crystal & symmetry & system & theory & remark & result \\
\hline
a free-standing (210) film of 8 cation layers cut from antipolar orthorhombic (Pbca) Hf0.5Zr0.5O2 & - & indexed on a 10.0 × 5.2 × 5.1 Å cell, Hf and Zr in alternate planes, bare & r2SCAN+rVV10 & not checked against measurements & surface energy (mean of both faces) 1.96 J/m²; energy relative to the bulk monoclinic (P21/c) phase 584.5 meV per cation; energy of the crystal that it was cut from relative to the bulk monoclinic (P21/c) phase 22.0 meV per cation; magnitude of the difference between its faces' vacuum levels 0.11 eV \\
free-standing HfO2 slab (parent phase: monoclinic P21/c, orientation: (001), cation layers: 3) & - & before adsorption & PBEsol on r2SCAN+rVV10 geometries & not checked against measurements; it may have no barrier to the lower form; only metastable & surface energy (mean of both faces) 1.89 J/m²; energy relative to the bulk monoclinic (P21/c) phase 1035.2 meV per cation; magnitude of the difference between its faces' vacuum levels 0.25 eV \\
a free-standing (100) film of 8 cation layers cut from polar orthorhombic (Pca21) ZrO2 & - & polar axis c, with 2 H2O taken up on each face per 26 Å² cell & r2SCAN+rVV10 & this method missed its lab check & surface energy (mean of both faces, relative to the crystal and free H2O at 0 K) -0.09 J/m²; energy change from the bare film (per H2O taken up, negative if favorable) -1.497 eV \\
Rh2Si(001) slab & Pnma & outer planes as cut: Rh/Si/Rh/Rh at depths of 0.0/0.3/0.9/1.7 Å, axes: 5.5 × 3.9 × 7.4 Å & RPBE//rev-vdW-DF2 & not checked against measurements & surface energy 1.85 J/m² \\